Calculated properties

With HSE06 at r2SCAN's lattice, we obtain for Cl on C's site in 4H-SiC (space group P63mc) (4H polytype, charge 0, Cs symmetry, atom: the defect's Cl, with 4 Si as neighbours) a highest local vibrational mode (LVM) frequency with only this atom allowed to move of 300 1/cm.
With r2SCAN molecular dynamics, we obtain for the As PKA in cubic aluminium arsenide (space group F-43m, No. 216) ([-0.2 -1 -0.57] recoil in a 144-atom cell at 0 K, 4-fold Al coordination, launched 29° from the vector to a bonded neighbour, initial line of flight passing 1.2 Å from the Al atom 2.1 Å ahead) (remark: not checked against measurements; from the kinematics of one head-on collision with a free atom) a threshold H ion energy for any lasting displacement damage of 542 eV, a threshold He ion energy for any lasting displacement damage of 147 eV, a threshold B ion energy for any lasting displacement damage of 64.4 eV, a threshold F ion energy for any lasting displacement damage of 44.0 eV, a threshold Ar ion energy for any lasting displacement damage of 31.3 eV and a threshold As ion energy for any lasting displacement damage of 28.4 eV.
Calculations on vacancy-assisted Au migration in cubic ruthenium monoaluminide (space group Pm-3m, No. 221) (from substitutional Au on the Al sublattice plus an Al vacancy, the most stable pair having Au on an Ru site) with RPBE on r2SCAN geometries (remark: the same calculation in r2SCAN missed its lab check; a structure wasn't relaxed in its final electronic state; the lowest pair isn't fully relaxed; a lower, disordered structure isn't counted; an upper bound; the vacancy wasn't relaxed in its final electronic state) yield an E_a for diffusion at constant c_v of 2.67 eV.
With r2SCAN ΔSCF on r2SCAN+rVV10 geometries, we obtain for a surface Si atom (bonded to Cl and 2 Si, and to C of the adsorbate; 1.8 Å below the adsorbate-free surface's top heavy atom) beside reacted HCHO (inserted into a surface Si-Si bond) on Cl-covered Si(100)-p(2×1) with all dimers doubly occupied (one Cl per dimer Si) (surface coverage 0.85 nm⁻²) (remark: other products may be lower) a Si 2p3/2 core-level binding energy (CLBE, from the surface's pre-adsorption vacuum level, aligned to one measured peak) of 105.82 eV, a XPS chemical shift of Si 2p3/2 from the substrate component of 0.90 eV, a Si 2p3/2 XPS shift due to initial-state effects, measured from the substrate's own peak of 0.43 eV and a final-state term of ΔE_B(Si 2p3/2) relative to the substrate peak of 0.47 eV.
Calculations on CO2/SiO2 (single molecule on a pristine free-standing hexagonal bilayer) (TS geometry for crossing the membrane) with r2SCAN+rVV10 yield an aperture widening (mean in-plane retreat of the nearest O atoms from the guest) of 0.05 Å and an aperture widening (mean in-plane retreat of the nearest Si atoms from the guest) of 0.02 Å.
With LAK on r2SCAN geometries, we obtain for an In atom (neighbours O at 2.11, 2.12, 2.19, 2.19 and 2.30 Å; nearest metal Zn at 3.09 Å; 4.18 Å from the defect) at an O vacancy with one H 2.7 Å away (charge 0; as H on metal; the missing O was bonded to 1 In, 1 Ga and 1 Zn; the metals nearest to the vacant site are In at 2.0 Å, Zn at 2.1 Å, Zn at 2.3 Å, Zn at 3.1 Å and In at 3.2 Å) in InGaZnO4 in the amorphous phase (remark: not checked against measurements; a learned potential made the glass; the structure isn't a minimum in HSE06; it may ionize in a larger cell; the isotropic part lacks core polarization; this form is never the stable one in HSE06) a ¹¹⁵In isotropic hyperfine coupling constant of 107 MHz, a weakest principal hyperfine coupling to the indium-115 nucleus of 105 MHz, an A_mid(¹¹⁵In) (hyperfine principal value of intermediate magnitude) of 106 MHz and a principal hyperfine parameter A_ii of ¹¹⁵In (largest in magnitude) of 108 MHz.
Calculations on a W atom (in F5W; bonded to 5 F, and to O of the surface) of the adsorbed product of the step O-H* + WF6 → O-WF5* + HF on hydroxylated β-Ga2O3(010) surface with 5.8 terminal and 5.8 bridging OH groups per nm² (surface coverage 0.73 nm⁻²) with r2SCAN+rVV10 (remark: the product may have lower forms) yield a distance from W to its nearest bonded F neighbour of 1.84 Å, a W-F bond length (max) of 1.92 Å, a W–O(surf) bond length of 1.78 Å and a height h above the top non-H atom of the adsorbate-free slab of 1.0 Å.
With DFT-LDA, we obtain for wurtzite Al0.67Sc0.33N with 8.33% Mg and 8.33% Si on the cation sublattice (stress-free, single Al24Sc16Si4Mg4N48 special quasirandom structure, collective polarization reversal through the hexagonal-BN-like intermediate) (remark: not checked against measurements) a ferroelectric switching barrier of 53.9 meV per formula unit, an E_reversed − E_initial (dopants fixed in place) of 5.0 meV per formula unit and a c-axis spontaneous polarization, half the polarization change on switching of 107.8 μC cm⁻².
Calculations on a bilayer of GaSe-type Ga2SSe (Se-Ga-Ga-S from the bottom) on HfS2 in AbC BaaB stacking (stacking notation starts at the bottom, capitals mark anions, common in-plane lattice imposed on the layers) with HSE06-D3(BJ) on r2SCAN+rVV10 geometries (remark: not checked against measurements) yield a potential step (top vacuum minus bottom vacuum) of -243.1 mV.
Calculations on monoclinic P21/c ZrO2 with 12.5% cation-site Pr doping and 3.12% of O sites vacant for charge compensation (zero stress, one Zr28Pr4O62 special quasirandom structure (SQS)) with r2SCAN+rVV10 yield an effective coordination number of Pr of 6.7, an average bond length l_av of Pr of 2.372 Å, an effective coordination number of Zr of 6.5, an average bond length l_av of Zr of 2.138 Å, an effective coordination number of O of 3.3 and an average bond length l_av of O of 2.153 Å.
Calculations on an ordered monolayer of the carboxylic acid C12H22O2 (R-COOH → RCOO* + ½ H2, R = undec-10-enyl) on bare Mo(110) (4.77 molecules per nm², 1 per cell) with r2SCAN+rVV10 on rev-vdW-DF2 geometries (remark: not checked against measurements; a carboxylate has bent over, and binds through its carbon too) yield an average reaction energy per adsorbate (uncoated surface and gas as reference, negative = favourable) of -3.30 eV.
Calculations on an O atom (bonded to 1 Ga and 2 Zn; to 1 Ga and 3 Zn without the defect; 3.72 Å from the defect) at interstitial H (charge +1; as a hydroxyl; nearest metals Zn at 2.3 Å, Zn at 2.3 Å, Zn at 2.4 Å, Zn at 2.6 Å and Zn at 2.9 Å) in amorphous Ga-Zn oxide (Ga:Zn = 1:5) with HSE06 on r2SCAN geometries (remark: such values missed their lab check; a learned potential made the glass) yield a ¹⁷O quadrupolar coupling constant C_Q of 4.45 MHz.
With DD-PBE0 on HSE06 geometries, we obtain for an O substitutional on N paired with an interstitial H atom in hexagonal boron nitride (at the measured lattice, charge +1, spin 1/2, about Cs symmetry, nucleus: O with 3 B at 1.47 to 1.55 Å, part of the defect, 2.21 Å from the atom with the most spin) an a_iso(¹⁷O) of -30.6 MHz, a ¹⁷O anisotropic HFCC A_aniso (A∥ = A_iso + 2A_aniso) of -6.93 MHz, a ¹⁷O quadrupole coupling constant of 5.60 MHz and a net spin within the atom's Voronoi cell of 0.038 electrons.
With rev-vdW-DF2, we obtain for the band of the rock of CH2 bonded to Al and C (mixed with the Al-C stretch of CH2 bonded to Al and C; the lower in wavenumber of 2 such; one mode per cell) at the reacting site after the step O-H* + AlEt3 → O-AlEt2* + C2H6 on hydroxylated (-111) face of monoclinic-phase HfO2 with singly coordinated OH at 2.3 nm⁻² and bridging OH at 2.3 nm⁻² (1.3 nm² surface cell) (remark: such values missed their lab check in r2SCAN+rVV10; the product may have lower forms) a wave number (harmonic) of 539 1/cm.
Calculations on silicon (space group Fd-3m) substitutionally doped with cadmium to 3.9×10²⁰ atoms/cm³ (0.781 atomic percent) (non-SOC calculation, ordered array of neutral impurities, host at its undoped r2SCAN lattice constants) with LAK on r2SCAN geometries (remark: not checked against measurements; its carriers are neither clearly free nor bound; the valence band edge is ill-defined) yield a calculated E − E_VBM of the second-lowest minority-spin impurity band in the gap, band average of 0.43 eV, a calculated lower band edge of the second-lowest minority-channel impurity band in the gap above E_V of 0.30 eV, a calculated top of the second-lowest minority-spin impurity band in the gap above the valence band edge of 0.57 eV, a filled fraction of the second-lowest in-gap impurity band (minority spin) of 6 %, a percentage of the second-lowest minority-spin in-gap impurity band on Cd of 19 % and a projection of the second-lowest minority-spin in-gap impurity band onto the atoms adjacent to Cd of 31 %.
Calculations on B on Si's site next to Y on Hf's site in HfSiO4 (space group I41/amd) (in its lowest form at each charge) with HSE06 hybrid DFT (remark: the pair may not be bound; not checked against measurements) yield an E_f(strained) − E_f(unstrained) for q = -2 at E_F = E_VBM, hydrostatic ΔV/V_0 = -1.5% of 64 meV, an E_f(strained) − E_f(unstrained) for q = -2 at E_F = E_VBM, hydrostatic ΔV/V_0 = +1.5% of -77 meV, a ΔE_form (-2% biaxial strain, (001) plane, q = -2, E_F at VBM) of 163 meV, a ΔE_form (+2% biaxial strain, (001) plane, q = -2, E_F at VBM) of -235 meV, an E_form(ε = -1%) − E_form(ε = 0), uniaxial σ ∥ [100], q = -2, E_F = E_V, lowest-energy orientation of 41 meV and an E_form(ε = +1%) − E_form(ε = 0), uniaxial σ ∥ [100], q = -2, E_F = E_V, lowest-energy orientation of -52 meV.
Calculations on an O vacancy with added 2 H near the interface of Si4O5N2 on Si(001) (4.7 Å into the amorphous Si4O5N2 from interface 1) with HISS (remark: one site in one model; one charge is only metastable; the passivant doesn't stay bonded at the defect; its depth differs with its charge; the same calculation in HSE06 missed its lab check) yield an energy of the +1/0 charge transition level above the valence-band maximum of silicon of -3.93 eV.
Calculations on cyclo[CH(CH3)CH2N(CH3)2SiHO]* on Ni(111) with optB88-vdW//rev-vdW-DF2 (remark: the same calculation in rev-vdW-DF2 missed its lab check) yield a ΔE_f (references: CH4(g), NH3(g), SiH4(g), H2O(g), H2(g)) of 1.38 eV.
Calculations on N-doped Pca2₁ ZrO2 with N substituting on 3.12% of the anion sublattice and compensating O vacancies on 1.56% of O sites ((111) film, in-plane strain 0% (biaxial), Zr32O61N2 cell, uniform P → −P path via the tetragonal structure) with r2SCAN+rVV10 yield a V_TS per cation of 33.95 Å3 and a calculated electronic band gap (at the transition state) of 3.77 eV.
Calculations on the O interstitial at the SiO2/Si0.75Ge0.25(110) interface (Si0.75Ge0.25 strained to Si) (0.3 Å into the Si0.75Ge0.25 from interface 1, bonded to 2 Si at charge 0, bonded to 2 Si at charge -2, Fermi level at the VBM of Si0.75Ge0.25, against O2 molecules) with r2SCAN meta-GGA (remark: one site in one model; its rebonding leaves an atom further out short of a bond; not checked against measurements) yield a defect formation energy in charge state -1 of -0.44 eV.
Calculations on gaseous GeMe3(NCO) (name: (isocyanato)trimethylgermane) with G0W0@ωB97X-D3(BJ)//ωB97X-D3(BJ) yield an E_B of occupied level 7 (numbered from the HOMO, degenerate levels grouped) of 15.3 eV, an E_B of occupied level 8 (numbered from the HOMO, degenerate levels grouped) of 16.7 eV and an E_B of occupied level 9 (numbered from the HOMO, degenerate levels grouped) of 18.7 eV.
With r2SCAN molecular dynamics, we obtain for the recoil ejection of Ga(OH) from the surface of GaN(10-10), with one OH on each top Ga and one H on each top N (kick along the outward normal to the group Ga(OH) as a whole, which has 3 Ga-N bonds to the surface and whose Ga lies 2.15 Å below the highest atom, 0.99 nm² cell at 0 K, one trajectory after a recoil of 12.06 eV) a maximum magnitude of the restoring force acting on the outgoing Ga(OH) of 5.68 eV/Å, a vertical displacement of Ga(OH) at maximum force of 1.19 Å, an angle between the Ga(OH) velocity and the surface normal at the moment of escape of 42 °, an in-plane COM kinetic energy of the outgoing Ga(OH) as it escapes the surface of 0.73 eV, a kinetic part of the Ga(OH) rovibrational energy at escape of 0.02 eV and a kinetic energy of the substrate when the Ga(OH) group clears the surface of 1.92 eV.
With RPBE on rescaled r2SCAN geometries, we obtain for a free-standing 1.13 nm thick (112) film of NbAs (space group I41md) (10 atomic layers, unlike faces with the top one Nb-terminated, with 3.2 N atoms/nm² adsorbed in an ordered layer on the top face, 300 K, current along [11-1]) (remark: not checked against measurements; functionals differ widely on its moments) a ballistic-limit G/W of 2.77 G₀/nm, an area-specific ballistic conductance G_bal/A of 0.188 ×10¹⁵ S/m², a Sharvin conductance per unit area relative to the bulk value of 5.90, a conductivity normalised by its bulk value at the same constant τ of 3.32 and a fraction of the adsorbate-free film's ballistic conductance along the same lattice direction of 0.834.
With r2SCAN+rVV10, we obtain for P42/nmc tetragonal Hf0.5Zr0.5O2:(Y,F), Y on 12.5% of cation sites, F on 6.25% of anion sites (zero stress, one Hf14Zr14Y4O60F4 special quasirandom structure (SQS)) (remark: the tetragonal cell is distorted, and is tetragonal only on average; the cell is held, and may deform if free) a ⟨Z*⟩ of Y of 3.92 e, a ⟨Z*⟩ of Hf of 5.22 e, a ⟨Z*⟩ of Zr of 5.32 e, a ⟨Z*⟩ of O of -2.61 e and a ⟨Z*⟩ of F of -1.60 e.
Calculations on CH3N(CH)CH2 adsorbed on Al-terminated NiAl(100) with rev-vdW-DF2 (remark: this method missed its lab check) yield a formation energy referenced to gas-phase CH4, NH3 and H2 of 1.59 eV.
Calculations on a La substitutional on Ca paired with an interstitial H atom in fluorite calcium difluoride (charge 0, atom: F with 3 Ca at 2.26 to 2.39 Å and 1 La at 2.40 Å, 2.4 Å from the defect) with r2SCAN ΔSCF (remark: such values missed their lab check, which had only other elements) yield a ΔE_B(F 1s) relative to the perfect crystal of 0.23 eV, a F 1s BE shift due to initial-state effects, relative to the perfect lattice of 0.45 eV and a final-state relaxation contribution to the F 1s BE shift from the perfect-lattice value of -0.22 eV.
With HSE06 on r2SCAN geometries, we obtain for an O atom (bonded to 2 In and 2 Ga; 3.83 Å from the defect) at an O vacancy (charge +2; the missing O was bonded to 1 In and 2 Ga; nearest metals Ga at 2.1 Å, In at 2.2 Å, Ga at 2.6 Å, Ga at 2.8 Å and In at 3.6 Å) in amorphous indium gallium oxide with an atomic In:Ga ratio of 2:1 (remark: such values missed their lab check; a learned potential made the glass; includes a lasting rearrangement of the glass; the sign means little, as η is near 1) a ¹⁷O quadrupolar coupling constant C_Q of -1.56 MHz.
Calculations on a substitutional Cr atom in diamond (carbon) (charge 0, spin 1, about Td symmetry, nucleus: Cr with 12 C at 1.78 to 2.57 Å, part of the defect and with the most spin) with DD-PBE0 on HSE06 geometries (remark: transition-metal guests' couplings missed their lab check; the orbital term is left out, and may be large) yield a Fermi contact hyperfine coupling of ⁵³Cr of 7.76 MHz and a b(⁵³Cr) (hyperfine convention A∥ = a_iso + 2b) of 0.00 MHz.
Calculations on the aqueous conversion of [Ti(H3SiO4)2(OH)3(H2O)]⁻ (octahedral, singlet, ligand bound by 2 O, protonated at O ×6) to [Ti(H3SiO4)2(OH)3]⁻ (trigonal bipyramidal, singlet, ligand bound by 2 O, protonated at O ×6) (balanced by liquid water; ligand, in any protonation state: silicate) with ωB97M-V/SMD//B3LYP-D4 with no outer waters (remark: not checked against measurements) yield a standard Gibbs energy change at 25 °C of -6.0 kJ mol⁻¹.
With detailed balance with unit sticking on optB88-vdW//rev-vdW-DF2, we obtain for adsorbed Ni(PF3)4 on Ni–Si-terminated NiSi(010) (lattice constants ordered b < a < c) (remark: the same calculation in rev-vdW-DF2 missed its lab check on binding energies; the surface itself rearranges) a log₁₀ of the desorption rate coefficient in s⁻¹ at 200 °C of 11.5, a log₁₀ of the desorption rate coefficient in s⁻¹ at 300 °C of 12.4 and a log₁₀ of the desorption rate coefficient in s⁻¹ at 400 °C of 13.0.
Calculations on a Ga atom (bonded to 3 N at 1.93 to 1.96 Å; 1.9 Å from the defect's centre; 4.4 Å into the GaN from the interface) (the higher in binding energy of 2 such) at an N vacancy (charge +1; 3.4 Å into the GaN from the interface) in a stack of SiO2/GaN(1-100) stack with HSE06 ΔSCF (remark: atoms' shifts narrowly missed their lab check; one small model of the interface) yield a ΔBE (Ga 2p, same atom, with defect minus without) of 0.51 eV.
Calculations on the reaction 2 Co(s) + SiH4(g) → Co2Si(s) + 2 H2(g) with r2SCAN+rVV10//rev-vdW-DF2 (remark: not checked against measurements) yield an electronic contribution to the reaction energy of -1.23 eV, a reaction free energy ΔG(T = 200 °C, p_i = 1 bar for each gas) of -1.73 eV, a reaction free energy ΔG(T = 300 °C, p_i = 1 bar for each gas) of -1.82 eV and a reaction free energy ΔG(T = 400 °C, p_i = 1 bar for each gas) of -1.91 eV.